Simulation summary

ωB97M-V//r2SCAN+rVV10 with a CCSD(T) cluster correction gives the reaction OH* + MeSO3H → O3SMe* + H2O (MeSO3H = methanesulfonic acid) on methylated amorphous SiO2 as a model for SiOCH, with 2.8 Si–CH3 nm⁻² and 1.4 OH nm⁻² (1.45 nm² surface unit cell) (remark: not checked against measurements; one patch of a glass that a learned potential made; the slab may have a lower form) an adsorbed-product state energy with respect to the isolated reactants of -0.71 eV, a ΔE_rxn (separated reactants → separated products) of -0.33 eV and an energy required to desorb the gaseous product of 0.37 eV.
HSE06 on r2SCAN geometries predicts that an In atom (bonded to 4 O and 1 H; to 6 O without the defect; 1.91 Å from the defect) at an O vacancy holding one H (charge -1; as H on metal; the missing O was bonded to 1 In, 1 Ga and 1 Zn; nearest metals Ga at 1.4 Å, In at 1.7 Å, Zn at 2.2 Å, Zn at 3.3 Å and In at 3.5 Å) in am-InGaZnO4 (remark: such values missed their lab check, which had only other elements; a learned potential made the glass; metals trap two of the electrons, and in HSE06 such forms are almost never as stable as charge +1) has a ¹¹⁵In NQCC (C_Q) of 126 MHz.
HSE06 predicts that a hafnium vacancy in HfO2 (Pca21) (M_tot = 1 μ_B at q = -3, M_tot = 0 μ_B at q = -4, metastable state at q = -4) (remark: one charge is never the lowest (negative U)) has a mass-weighted lattice relaxation ΔQ between the -3 and -4 charge states of 3.72 amu^½ Å and a maximum displacement of any atom between the q = -3 and q = -4 geometries of 0.27 Å.
rev-vdW-DF2//r2SCAN+rVV10 predicts that SiH3Cl on mono-H-terminated Si(100)-(2×1), both dimer atoms carrying one H each (intact molecule, surface coverage 0.85 nm^-2) (remark: not checked against measurements) has an adsorption energy E_ads (negative = exothermic) of -0.27 eV.